Ba4MnRuO8 (Cmmm) / r2SCAN+U / Pugh's ratio B/G: 3.14 / longitudinal speed of sound: 4.87 km s⁻¹ / vt: 2.30 km s⁻¹ / mean sound velocity vm: 2.59 km s⁻¹ / Debye temperature: 310 K / minimum phonon thermal conductivity: 0.85 W/mK
InNb15 (Pm-3m) / r2SCAN meta-GGA (remark: metallic, and in good metals electrons carry most of the heat) / Pugh's ratio B/G: 4.82 / longitudinal speed of sound: 5.01 km s⁻¹ / vt: 2.02 km s⁻¹ / mean sound velocity vm: 2.29 km s⁻¹ / Debye temperature: 259 K / minimum phonon thermal conductivity: 0.73 W/mK
Al9Ca3Zn2 (Immm) / r2SCAN meta-GGA (remark: metallic, and in good metals electrons carry most of the heat) / Pugh's ratio B/G: 1.47 / longitudinal speed of sound: 6.31 km s⁻¹ / vt: 3.77 km s⁻¹ / mean sound velocity vm: 4.17 km s⁻¹ / Debye temperature: 459 K / minimum phonon thermal conductivity: 1.1 W/mK
InSnTi2 (P4/mmm) / r2SCAN meta-GGA (remark: metallic, and in good metals electrons carry most of the heat) / Pugh's ratio B/G: 1.65 / longitudinal speed of sound: 4.85 km s⁻¹ / vt: 2.80 km s⁻¹ / mean sound velocity vm: 3.11 km s⁻¹ / Debye temperature: 345 K / minimum phonon thermal conductivity: 0.81 W/mK
Cr8V (I4/mmm) / r2SCAN meta-GGA (remark: metallic, and in good metals electrons carry most of the heat) / Pugh's ratio B/G: 1.13 / longitudinal speed of sound: 6.21 km s⁻¹ / vt: 3.96 km s⁻¹ / mean sound velocity vm: 4.35 km s⁻¹ / Debye temperature: 552 K / minimum phonon thermal conductivity: 1.4 W/mK
CS3Sc8Te3 (R-3m) / r2SCAN meta-GGA (remark: metallic, and in good metals electrons carry most of the heat) / Pugh's ratio B/G: 1.47 / longitudinal speed of sound: 5.68 km s⁻¹ / vt: 3.39 km s⁻¹ / mean sound velocity vm: 3.75 km s⁻¹ / Debye temperature: 400 K / minimum phonon thermal conductivity: 0.89 W/mK
Au4MgSc2Zn (R-3m) / r2SCAN meta-GGA (remark: metallic, and in good metals electrons carry most of the heat) / Pugh's ratio B/G: 4.37 / longitudinal speed of sound: 3.63 km s⁻¹ / vt: 1.52 km s⁻¹ / mean sound velocity vm: 1.72 km s⁻¹ / Debye temperature: 196 K / minimum phonon thermal conductivity: 0.54 W/mK
CaIr4Sn6 (I-42m) / r2SCAN meta-GGA (remark: metallic, and in good metals electrons carry most of the heat) / Pugh's ratio B/G: 2.07 / longitudinal speed of sound: 4.51 km s⁻¹ / vt: 2.44 km s⁻¹ / mean sound velocity vm: 2.73 km s⁻¹ / Debye temperature: 292 K / minimum phonon thermal conductivity: 0.68 W/mK
AsC2GeTa4 (P-6m2) / r2SCAN meta-GGA (remark: metallic, and in good metals electrons carry most of the heat) / Pugh's ratio B/G: 1.71 / longitudinal speed of sound: 5.60 km s⁻¹ / vt: 3.21 km s⁻¹ / mean sound velocity vm: 3.57 km s⁻¹ / Debye temperature: 439 K / minimum phonon thermal conductivity: 1.1 W/mK
Ga2Se2Te2Zn (P1) / r2SCAN+rVV10 / Pugh's ratio B/G: 1.66 / longitudinal speed of sound: 3.71 km s⁻¹ / vt: 2.14 km s⁻¹ / mean sound velocity vm: 2.38 km s⁻¹ / Debye temperature: 237 K / minimum phonon thermal conductivity: 0.50 W/mK
Mn3NNb3 (I41md) / r2SCAN meta-GGA (remark: metallic, and in good metals electrons carry most of the heat) / Pugh's ratio B/G: 1.30 / longitudinal speed of sound: 6.39 km s⁻¹ / vt: 3.94 km s⁻¹ / mean sound velocity vm: 4.35 km s⁻¹ / Debye temperature: 537 K / minimum phonon thermal conductivity: 1.4 W/mK
O9Sr3Ti2Zr (P-3m1) / r2SCAN meta-GGA / Pugh's ratio B/G: 1.63 / longitudinal speed of sound: 7.91 km s⁻¹ / vt: 4.60 km s⁻¹ / mean sound velocity vm: 5.10 km s⁻¹ / Debye temperature: 651 K / minimum phonon thermal conductivity: 1.8 W/mK
Al8FeMg3O36Si10 (C2) / r2SCAN+U / Pugh's ratio B/G: 2.55 / longitudinal speed of sound: 8.91 km s⁻¹ / vt: 4.52 km s⁻¹ / mean sound velocity vm: 5.07 km s⁻¹ / Debye temperature: 634 K / minimum phonon thermal conductivity: 1.8 W/mK
Zr(HPO4)2·H2O (P21/c) / r2SCAN+rVV10 / Pugh's ratio B/G: 0.91 / longitudinal speed of sound: 4.49 km s⁻¹ / vt: 2.99 km s⁻¹ / mean sound velocity vm: 3.27 km s⁻¹ / Debye temperature: 442 K / minimum phonon thermal conductivity: 1.2 W/mK
AgAu4Ga2La (R-3m) / r2SCAN meta-GGA (remark: metallic, and in good metals electrons carry most of the heat) / Pugh's ratio B/G: 4.03 / longitudinal speed of sound: 3.24 km s⁻¹ / vt: 1.40 km s⁻¹ / mean sound velocity vm: 1.58 km s⁻¹ / Debye temperature: 173 K / minimum phonon thermal conductivity: 0.45 W/mK
As2PtZr6 (P-62m) / r2SCAN meta-GGA (remark: metallic, and in good metals electrons carry most of the heat) / Pugh's ratio B/G: 1.92 / longitudinal speed of sound: 5.28 km s⁻¹ / vt: 2.93 km s⁻¹ / mean sound velocity vm: 3.26 km s⁻¹ / Debye temperature: 356 K / minimum phonon thermal conductivity: 0.84 W/mK
Ba3Zn6Si4TeO20 (C2/m) / r2SCAN meta-GGA / Pugh's ratio B/G: 2.38 / longitudinal speed of sound: 5.84 km s⁻¹ / vt: 3.03 km s⁻¹ / mean sound velocity vm: 3.39 km s⁻¹ / Debye temperature: 426 K / minimum phonon thermal conductivity: 1.2 W/mK
La5GeTe4 (I4/m) / r2SCAN+rVV10 (remark: metallic, and in good metals electrons carry most of the heat) / Pugh's ratio B/G: 1.92 / longitudinal speed of sound: 3.98 km s⁻¹ / vt: 2.20 km s⁻¹ / mean sound velocity vm: 2.46 km s⁻¹ / Debye temperature: 227 K / minimum phonon thermal conductivity: 0.45 W/mK
GdB6 (Pm-3m) / r2SCAN meta-GGA (remark: metallic, and in good metals electrons carry most of the heat) / Pugh's ratio B/G: 1.74 / longitudinal speed of sound: 7.69 km s⁻¹ / vt: 4.39 km s⁻¹ / mean sound velocity vm: 4.88 km s⁻¹ / Debye temperature: 677 K / minimum phonon thermal conductivity: 2.0 W/mK [experiment: Debye temperature 745 K]
C12H12O2 (P21/c) / r2SCAN+rVV10 / Pugh's ratio B/G: 2.27 / longitudinal speed of sound: 3.78 km s⁻¹ / vt: 1.99 km s⁻¹ / mean sound velocity vm: 2.23 km s⁻¹ / Debye temperature: 326 K / minimum phonon thermal conductivity: 1.0 W/mK
CaZnO2 (Pnma) / r2SCAN meta-GGA / Pugh's ratio B/G: 1.71 / longitudinal speed of sound: 6.35 km s⁻¹ / vt: 3.64 km s⁻¹ / mean sound velocity vm: 4.04 km s⁻¹ / Debye temperature: 527 K / minimum phonon thermal conductivity: 1.5 W/mK
Sc2YZn3 (P4/mmm) / r2SCAN meta-GGA (remark: metallic, and in good metals electrons carry most of the heat) / Pugh's ratio B/G: 1.69 / longitudinal speed of sound: 5.10 km s⁻¹ / vt: 2.93 km s⁻¹ / mean sound velocity vm: 3.26 km s⁻¹ / Debye temperature: 359 K / minimum phonon thermal conductivity: 0.83 W/mK
IO4PPb2 (P21/c) / r2SCAN meta-GGA / Pugh's ratio B/G: 1.85 / longitudinal speed of sound: 2.73 km s⁻¹ / vt: 1.53 km s⁻¹ / mean sound velocity vm: 1.70 km s⁻¹ / Debye temperature: 186 K / minimum phonon thermal conductivity: 0.43 W/mK
Br5Ce2 (P21/m) / r2SCAN+U / Pugh's ratio B/G: 1.58 / longitudinal speed of sound: 2.82 km s⁻¹ / vt: 1.65 km s⁻¹ / mean sound velocity vm: 1.83 km s⁻¹ / Debye temperature: 170 K / minimum phonon thermal conductivity: 0.33 W/mK
N6Ta2Y3 (I4/mmm) / r2SCAN meta-GGA (remark: metallic, and in good metals electrons carry most of the heat) / Pugh's ratio B/G: 2.10 / longitudinal speed of sound: 6.28 km s⁻¹ / vt: 3.39 km s⁻¹ / mean sound velocity vm: 3.78 km s⁻¹ / Debye temperature: 470 K / minimum phonon thermal conductivity: 1.3 W/mK
K3PuO4(OH)2·2H2O (P21/c) / r2SCAN meta-GGA / Pugh's ratio B/G: 2.29 / longitudinal speed of sound: 3.80 km s⁻¹ / vt: 1.99 km s⁻¹ / mean sound velocity vm: 2.23 km s⁻¹ / Debye temperature: 290 K / minimum phonon thermal conductivity: 0.82 W/mK
CaAu2InAl (P4/nmm) / r2SCAN meta-GGA (remark: metallic, and in good metals electrons carry most of the heat) / Pugh's ratio B/G: 4.06 / longitudinal speed of sound: 3.49 km s⁻¹ / vt: 1.50 km s⁻¹ / mean sound velocity vm: 1.70 km s⁻¹ / Debye temperature: 181 K / minimum phonon thermal conductivity: 0.46 W/mK
Cu3S8Ti3 (R-3m) / r2SCAN meta-GGA (remark: metallic, and in good metals electrons carry most of the heat) / Pugh's ratio B/G: 3.38 / longitudinal speed of sound: 5.79 km s⁻¹ / vt: 2.66 km s⁻¹ / mean sound velocity vm: 3.00 km s⁻¹ / Debye temperature: 343 K / minimum phonon thermal conductivity: 0.91 W/mK
BaClO3V (Pnma) / r2SCAN meta-GGA / Pugh's ratio B/G: 2.10 / longitudinal speed of sound: 4.62 km s⁻¹ / vt: 2.49 km s⁻¹ / mean sound velocity vm: 2.78 km s⁻¹ / Debye temperature: 322 K / minimum phonon thermal conductivity: 0.81 W/mK
LaCoB (P4/nmm) / r2SCAN+rVV10 (remark: metallic, and in good metals electrons carry most of the heat) / Pugh's ratio B/G: 1.54 / longitudinal speed of sound: 4.40 km s⁻¹ / vt: 2.60 km s⁻¹ / mean sound velocity vm: 2.88 km s⁻¹ / Debye temperature: 328 K / minimum phonon thermal conductivity: 0.78 W/mK
Cl7Mn2Rb3 (I4/mmm) / r2SCAN+U+rVV10 / Pugh's ratio B/G: 2.27 / longitudinal speed of sound: 3.86 km s⁻¹ / vt: 2.03 km s⁻¹ / mean sound velocity vm: 2.27 km s⁻¹ / Debye temperature: 224 K / minimum phonon thermal conductivity: 0.48 W/mK
AgNScY2 (P4/mmm) / r2SCAN meta-GGA (remark: metallic, and in good metals electrons carry most of the heat) / Pugh's ratio B/G: 1.55 / longitudinal speed of sound: 5.61 km s⁻¹ / vt: 3.30 km s⁻¹ / mean sound velocity vm: 3.66 km s⁻¹ / Debye temperature: 399 K / minimum phonon thermal conductivity: 0.91 W/mK